tantalum nitride (No. 189), vacancy-mediated migration of Ni, Ta sublattice, paired with V_Ta, rich limits at the elemental references or the onset of spontaneous vacancy formation, other compounds not considered / r2SCAN (remark: this method missed its lab check; may not be converged with the cell's size; diffusion in real samples may be far faster) / activation energy of diffusion with equilibrium vacancies (Ta-rich) 6.42 eV / activation energy of diffusion with equilibrium vacancies (N-rich) 3.72 eV
Si0.5Ge0.5(100)-(2×1), with one H on each dimer atom, etch step (*Ge)(*Si)Ge(OH)2 + H2O(g) + H2O(g) → (*Si)Ge(OH)3 + *GeH + H2O(g) (H2O breaking the Ge-Ge back bond, with a second H2O as the proton's relay; once the site has reacted with 1 H2O), at the Ge that starts bonded to O at 1.79, O at 1.80, Si at 2.40 and Ge at 2.44 Å, whose 2.44 Å bond breaks, 1.22 nm² cell / HSE06-D3(BJ)//r2SCAN+rVV10 (remark: not checked against measurements; one random arrangement of the alloy) / co-adsorption energy of both molecules before reaction (negative if bound) -1.03 eV / reaction energy (from the separated reactants to the separated products) 0.37 eV / reaction energy (from the separated reactants to the adsorbed products, before desorption) -0.07 eV / desorption energy of the gaseous product 0.44 eV
a single W adatom on Ag(110) / RPBE (remark: the same calculation in r2SCAN+rVV10 missed its lab check on barriers; the adatom is metastable, as it's lower once it enters or rearranges the surface) / hopping diffusion barrier in the second easiest direction 1.148 eV / barrier for exchange with a surface atom 0.057 eV
Cu at the coincidence interface between Mo(110) and bilayer graphene, one solute in every 1.12 nm², 16:22 surface cells coincident, 6.2° twist, graphene lattice strained by -0.1% and -2.6% / r2SCAN+rVV10 (remark: the same calculation in r2SCAN missed its lab check; an idealized interface, with no sites tried inside the graphene) / Rice-Wang change in the work of separation per solute atom (negative if embrittling) (solute on the graphene fracture surface) 3.33 eV / change in the work of separation per area (solute on the graphene fracture surface) 0.48 J/m²
amorphous In-Ga oxide (In:Ga = 1:5), H atom (neighbours Ga at 1.58 Å (which has 4 O), Ga at 2.15 Å (5 O); nearest O at 2.55 and 2.69 Å) at an O vacancy holding one H (charge +1; as H on metal; the missing O was bonded to 3 Ga; nearest metals Ga at 2.0 Å, Ga at 2.1 Å, Ga at 2.2 Å, In at 3.5 Å and In at 3.7 Å) / LAK on r2SCAN geometries (remark: such values missed their lab check, which had only other elements; a learned potential made the glass) / quadrupole coupling C_Q of ²H 0.086 MHz / field-gradient asymmetry η 0.07
ruthenium aluminide (No. 221), tensile axis ∥ [210], all other σij = 0 / r2SCAN / transverse strain (perpendicular to the load and to [001], at 1% tensile strain) -0.2 % / transverse strain (perpendicular to the load and to [001], at 2.5% tensile strain) -0.5 % / transverse strain (perpendicular to the load and to [001], at 5% tensile strain) -1.0 % / transverse strain (perpendicular to the load and to [001], at 7.5% tensile strain) -1.5 % / transverse strain (perpendicular to the load and to [001], at 10% tensile strain) -2.0 % / transverse strain (perpendicular to the load and to [001], at 12.5% tensile strain) -2.6 %
a-In–Ga–Zn–O with cation ratio In:Ga:Zn = 3:2:1, In atom (bonded to 6 O; 3.66 Å from the defect) at an O vacancy holding one H (charge +1; as H on metal; the missing O was bonded to 2 In, 1 Ga and 1 Zn; nearest metals Ga at 1.8 Å, Zn at 2.1 Å, In at 2.2 Å, In at 2.5 Å and In at 3.4 Å) / LAK on r2SCAN geometries (remark: such values missed their lab check, which had only other elements; a learned potential made the glass) / quadrupole coupling C_Q of ¹¹⁵In 258 MHz
elementary step CH2CHCH2* + * → CH2CHCH* + H* on Pt(111) / optB88-vdW//rev-vdW-DF2 (remark: the same calculation in rev-vdW-DF2 missed its lab check) / activation barrier from the adsorbed reactant 0.98 eV